r2SCAN run on Ge [Fd-3m], ordered alloy with Sb on 1 of 16 Ge sites, neutral Ge15Sb cell of symmetry R3m, in tension along [111], other stresses relaxed finished: volume change (at 15% tensile strain) = 10.5 %, volume change (at 17.5% tensile strain) = 12.7 %, volume change (at 20% tensile strain) = 15.1 %, volume change (at 22.5% tensile strain) = 18.0 %
r2SCAN run on Pd₂Si [P6̄2m], Fe2P-type structure, in tension along [10-10], other stresses relaxed (remark: past the first instability in r2SCAN) finished: volume change (at 20% tensile strain) = 3.1 %, volume change (at 22.5% tensile strain) = 3.8 %, volume change (at 25% tensile strain) = 4.7 %, volume change (at 27.5% tensile strain) = 5.6 %, volume change (at 30% tensile strain) = 6.5 %, volume change (at 32.5% tensile strain) = 7.4 %
r2SCAN run on SiO₂ [P4₂/mnm], rutile-type structure, in tension along [110], other stresses relaxed (remark: past the first instability in r2SCAN) finished: volume change (at 20% tensile strain) = 19.8 %
r2SCAN run on PtAl₂ [Fm3̄m], fluorite-type structure, under a constant hydrostatic pressure of 8 GPa, in tension along [111], other stresses relaxed, stress and strain counted from the hydrostatic state finished: volume change (at 1% tensile strain) = 0.3 %, volume change (at 2.5% tensile strain) = 0.6 %, volume change (at 5% tensile strain) = 1.2 %, volume change (at 7.5% tensile strain) = 1.7 %